First-principles data

HSE06 gives an As vacancy near the interface of Al2O3 on cation-terminated In0.5Ga0.5As(001) (7.9 Å into the In0.5Ga0.5As from interface 2, the lower cation-terminated (001) face of In0.5Ga0.5As against Al2O3, at a site bonded to 2 Ga + 2 In) (remark: one site in one model; this method missed its lab check) an isotropic In-115 hyperfine coupling of the atom with the most spin (charge state +2) of 598.6 MHz.
HSE06 gives an O vacancy with added 2 H near the interface of amorphous Al2O3 on amorphous InGaZn4O7 (0.4 Å into the amorphous Al2O3 from interface 2) (remark: one site in one model; this method missed its lab check) an isotropic In-115 hyperfine coupling of the atom with the most spin (charge state +1) of 9275.2 MHz.
HSE06 predicts that an In dangling bond with two P and one O back bonds near the interface between Al₂O₃ and In-terminated InP(001) (bottom cation-terminated (001) InP/Al₂O₃ interface #2, site 0.3 Å into InP) (remark: one site in one model; this method missed its lab check) has an isotropic In-115 hyperfine coupling of the atom with the most spin (charge state 0) of 6077.3 MHz.
HSE06 gives a-HfO₂/a-InGaZnO₄ interface with a nearby oxygen vacancy (site with 1 Ga and 2 Zn neighbors in amorphous InGaZnO₄, 1.4 Å away from interface 1) (remark: one site in one model; the carrier is trapped on other atoms nearby; this method missed its lab check) an isotropic In-115 hyperfine coupling of the atom with the most spin (charge state +1) of 2474.4 MHz.